Simulation summary

Task: estimate the optB88-vdW//rev-vdW-DF2 result for cyclo[CCCH₂CH₂CCHCH₂CH]* on Ir(111) (remark: the same calculation in rev-vdW-DF2 missed its lab check).
Answer: formation energy (against CH4(g) and H2(g)) 6.76 eV

Task: estimate the rev-vdW-DF2 result for solid In2(C4H10N2O2)(iPr)4 (C4H10N2O2 has SMILES CN([O-])CCN(C)[O-]) (molecular crystal, P1̄ symmetry, primitive-cell Z = 2, hypothetical structure with the Ga analogue as template) (remark: this method missed its lab check on differences between like compounds; the real compound may be bridged, and far less volatile; this functional's sublimation energies depend on the pseudopotentials).
Answer: static sublimation energy (no vibrations) 133.8 kJ/mol, sublimation enthalpy at 298 K (estimated as the static energy minus 2RT) 128.9 kJ/mol, energy to separate the crystal into unrelaxed molecules 138.1 kJ/mol and energy change of a free molecule on relaxing from its shape in the crystal -4.3 kJ/mol

Q: What does r2SCAN give for an ordered alloy with Mg substituting for 1 of 8 Ga atoms in As1 Ga1 in F4̄3m (charge-neutral Ga₇MgAs₈ cell with F4̄3m symmetry, sheared on the (111) plane in the [112̄] direction, remaining stresses relaxed to zero)?
A: The strain energy (at 21% shear strain) is 72.7 meV/atom, the strain energy (at 24.5% shear strain) is 95.9 meV/atom, the strain energy (at 28% shear strain) is 120.6 meV/atom, the strain energy (at 31.5% shear strain) is 146.3 meV/atom, the strain energy (at 33.2% shear strain) is 159.1 meV/atom and the strain energy (at 35% shear strain) is 171.2 meV/atom.

Q: What does HSE06 give for a substitutional vanadium impurity at the hafnium site in m-HfO₂ (net spin moment: 0 μB for charge +1, 1 μB for charge 0) (remark: such values missed their lab check)?
A: The relaxation energy (charge +1, from the geometry of charge 0) is 0.99 eV, the Huang Rhys factor (charge +1, from the geometry of charge 0) is 29, the effective phonon energy (charge +1, along the +1/0 configuration coordinate) is 28 meV, the relaxation energy (charge 0, from the geometry of charge +1) is 1.22 eV, the Huang Rhys factor (charge 0, from the geometry of charge +1) is 38 and the effective phonon energy (charge 0, along the +1/0 configuration coordinate) is 27 meV.